Computed values

According to r2SCAN+D3(BJ), N substituting for O (2-fold site) in MgMoO4 (space group C2/c) (1 in 24) has a total spin moment m_s of the cell of 1 Bohr magnetons and a largest atomic spin magnetic moment of 0.594 Bohr magnetons.

At the HSE level, the (100) surface of InAlS₂ (space group I4/mcm) (3.9 Å slab) shows a calculated energy band gap of 1.0 eV.

At the r2SCAN+rVV10 level, a nanosheet of CoFCl (space group P2₁/m) (2-layer-thick film) shows a cleavage energy of 0.2 J m-2.

At the MS0 level, Sr₂MgGa₃Sn₄ (space group C222) shows a N(E) within ~0.4 eV of E_F of 0.388 states/eV per atom.